Calculated properties

formula, space group, case, method, remark, result
Zr2Co2Li, Immm, uniaxial strain ∥ [010]: -1%, MS2, -, energy relative to the unstrained structure 0.699 meV per atom; applied uniaxial stress (σ > 0 for tension) -1.333 GPa
La2FeRhGe4, Amm2, "(010) biaxial strain, ε∥ = +1.5%, ε⊥ = 0", r2SCAN, -, energy relative to the unstrained structure 5.821 meV per atom; mean in-plane normal stress in the tension-positive convention 3.236 GPa
pyrite IrO2, -, biaxially strained by +1.5% in the (001) plane, PET-OMat-S (machine-learned potential), -, energy relative to the unstrained structure 6.236 meV per atom; mean in-plane normal stress in the tension-positive convention 6.611 GPa
BaSrY2O5, P-1, +0.75% biaxial strain in the (001) plane, r2SCAN, -, energy relative to the unstrained structure 0.809 meV per atom; mean in-plane normal stress in the tension-positive convention 1.140 GPa
SrAg2AuGa4, I4/mmm, uniaxial strain ∥ [001]: +1.2%, r2SCAN, doubtful, energy relative to the unstrained structure 0.097 meV per atom
ZnSnSb2, I-42d, biaxially strained by -2% in the (110) plane, PBEsol, -, energy relative to the unstrained structure 7.369 meV per atom; mean in-plane normal stress in the tension-positive convention -1.921 GPa
Na4BaAs2, R-3m, biaxially strained by +2% in the (10-10) plane, SevenNet-0 (machine-learned potential), -, energy relative to the unstrained structure 2.207 meV per atom; mean in-plane normal stress in the tension-positive convention 0.608 GPa
CuAgHgSnTe4, I-4, biaxially strained by +0.75% in the (001) plane, r2SCAN, -, energy relative to the unstrained structure 0.731 meV per atom; mean in-plane normal stress in the tension-positive convention 0.541 GPa
Fe2PdMn6, C2/m, "(001) biaxial strain, ε∥ = +1.6%, ε⊥ = 0", MACE-MPA-0 (machine-learned potential), not the ground state, energy relative to the unstrained structure 5.780 meV per atom; mean in-plane normal stress in the tension-positive convention 4.540 GPa
In6P4AsSb, P3m1, "(0001) biaxial strain, ε∥ = -3%, ε⊥ = 0", r2SCAN, -, energy relative to the unstrained structure 24.58 meV per atom; mean in-plane normal stress in the tension-positive convention -5.012 GPa
NbV2P, Cmcm, "-3% biaxial strain in the (001) plane, other dimensions held", r2SCAN, doubtful, energy relative to the unstrained structure 43.01 meV per atom
BaGe2As2, P42mc, strained +3% in shear between [001] and [100], SOGGA11, -, energy relative to the unstrained structure 2.190 meV per atom; shear component of the stress tensor 0.888 GPa